Formula  Space group  Functional  Result
HfCuAl  P-6m2  r²SCAN  imaginary part of the interband dielectric function at 0.5 eV 3.5; imaginary part of the interband dielectric function at 0.75 eV 11; imaginary part of the interband dielectric function at 1 eV 46; imaginary part of the interband dielectric function at 1.25 eV 28; imaginary part of the interband dielectric function at 1.5 eV 20; imaginary part of the interband dielectric function at 2 eV 14
Ca-Mg-Ga compound Ca6MgGa5  Cmmm  r²SCAN  imaginary part of the interband dielectric function at 0.5 eV 51; imaginary part of the interband dielectric function at 0.75 eV 21; imaginary part of the interband dielectric function at 1 eV 13; imaginary part of the interband dielectric function at 1.25 eV 14; imaginary part of the interband dielectric function at 1.5 eV 15; imaginary part of the interband dielectric function at 2 eV 12
lanthanum nickel silicide (LaNi2Si2)  P4/nmm  r²SCAN  imaginary part of the interband dielectric function at 3 eV 11; imaginary part of the interband dielectric function at 5 eV 10
YIrSn2  Cmcm  r²SCAN  imaginary part of the interband dielectric function at 3 eV 14; imaginary part of the interband dielectric function at 5 eV 11
Mg-Pt compound Mg5Pt  Cmcm  r²SCAN  imaginary part of the interband dielectric function at 3 eV 4.4; imaginary part of the interband dielectric function at 5 eV 1.9
Sc-Rh-Au compound Sc2Rh3Au3  Pmmm  r²SCAN  imaginary part of the interband dielectric function at 3 eV 20; imaginary part of the interband dielectric function at 5 eV 6.7
V2Mo6Al  C2/m  r²SCAN  imaginary part of the interband dielectric function at 0.5 eV 111; imaginary part of the interband dielectric function at 0.75 eV 84; imaginary part of the interband dielectric function at 1 eV 66; imaginary part of the interband dielectric function at 1.25 eV 55; imaginary part of the interband dielectric function at 1.5 eV 44; imaginary part of the interband dielectric function at 2 eV 34
yttrium vanadium silicide (YVSi)  P4/nmm  r²SCAN  imaginary part of the interband dielectric function at 0.5 eV 21; imaginary part of the interband dielectric function at 0.75 eV 22; imaginary part of the interband dielectric function at 1 eV 21; imaginary part of the interband dielectric function at 1.25 eV 22; imaginary part of the interband dielectric function at 1.5 eV 21; imaginary part of the interband dielectric function at 2 eV 21